First-principles data

1. tetragonal Cu2MnRh5 (#139), (100) in-plane biaxial strain of +1.6%: r2SCAN total magnetic moment per atom 0.33 μ_B/atom
2. orthorhombic Fe6In2Pb3Sn (#44), under an applied pressure of 3 GPa: r2SCAN+rVV10 (remark: not the ground state) atomic volume 18.5 Å3/atom
3. monoclinic GePt2SiTi2 (#11), under an applied pressure of 8 GPa: r2SCAN (remark: doubtful: the average over energy may be far from the value at the Fermi level itself, and can even change the other way) density of states within about 0.4 eV of the Fermi energy 0.358 states/eV per atom
4. BaSb3 (P21/c), -2.4% biaxial strain in the (001) plane: PBEsol E_strained − E_unstrained 6.049 meV per atom, average in-plane normal stress (+ tensile, − compressive) -1.136 GPa